Simulation summary

* LaLi$_3$Al$_2$ [P6/mmm], +1% uniaxial strain along [11-20]: MACE-MPA-0 (machine-learned potential) energy relative to the unstrained cell -0.092 meV/atom, uniaxial stress, positive in tension -0.109 GPa
* Hg$_2$Be$_2$SeTe$_3$ [P3m1], +2.4% biaxial strain in the (10-10) plane, other dimensions held: GGA-PBEsol energy relative to the unstrained cell 11.32 meV/atom, mean in-plane stress, positive in tension 2.711 GPa
* Ge$_5$C$_7$ [Cm], -3.6% biaxial strain in the (001) plane, other dimensions held: GGA-PBEsol (remark: doubtful) energy relative to the unstrained cell 42.99 meV/atom
* Ca2SnO4 [Pbam], +3% biaxial strain in the (001) plane, other dimensions held: PET-MAD-S 1.6 (machine-learned potential) energy relative to the unstrained cell 20.07 meV/atom, mean in-plane stress, positive in tension 7.729 GPa
* Pb$_3$CdSSe$_3$ [P4mm], -0.5% biaxial strain in the (001) plane: r2SCAN meta-GGA energy relative to the unstrained cell 0.703 meV/atom, mean in-plane stress, positive in tension -0.719 GPa
* CaY$_2$ZrO$_6$ [R3], +6.75% shear strain between [0001] and [11-20]: r2SCAN meta-GGA energy relative to the unstrained cell 13.08 meV/atom, shear stress 4.392 GPa
* Cr$_3$Si [Pm$\bar{3}$n], +1% biaxial strain in the (001) plane: MACE-MPA-0 (machine-learned potential) energy relative to the unstrained cell 3.441 meV/atom, mean in-plane stress, positive in tension 4.764 GPa
* Cs$_2$PdF$_3$Br [Amm2], -2.25% biaxial strain in the (001) plane, other dimensions held: SevenNet-0+D3(BJ) (machine-learned potential) energy relative to the unstrained cell 3.916 meV/atom, mean in-plane stress, positive in tension -1.096 GPa
* orthorhombic Ag$_3$Sn, +1% biaxial strain in the (100) plane: PET-OMat-S (machine-learned potential) energy relative to the unstrained cell 0.998 meV/atom, mean in-plane stress, positive in tension 0.800 GPa
* Au3Cu [Pm-3m], +2% biaxial strain in the (110) plane: r2SCAN meta-GGA energy relative to the unstrained cell 5.959 meV/atom, mean in-plane stress, positive in tension 3.412 GPa
* Fe [Fm-3m], +1.5% uniaxial strain along [111], other dimensions held: PET-OMat-S (machine-learned potential) energy relative to the unstrained cell 1.888 meV/atom, uniaxial stress, positive in tension 3.779 GPa
* CaSbO$_3$ [R$\bar{3}$], +3% shear strain between [11-20] and [0001]: vdW-DF2 energy relative to the unstrained cell 1.879 meV/atom, shear stress 1.292 GPa
* L12 NbRu$_3$, -2.4% uniaxial strain along [110]: GGA-PBEsol (remark: doubtful) energy relative to the unstrained cell 9.672 meV/atom
* Ba$_4$SnGe$_3$O$_{12}$ [P1], -1% biaxial strain in the (001) plane: GGA-PBEsol energy relative to the unstrained cell 1.280 meV/atom, mean in-plane stress, positive in tension -1.134 GPa
* IrWO4 [I41md], -0.8% uniaxial strain along [100]: CHGNet 0.3.0 (machine-learned potential) energy relative to the unstrained cell 0.680 meV/atom, uniaxial stress, positive in tension -2.208 GPa
* CsHBr$_2$ [I4/mcm], +1.5% shear strain between [110] and [001]: PET-OMAD-S+D3(BJ) (machine-learned potential) energy relative to the unstrained cell 0.130 meV/atom, shear stress 0.088 GPa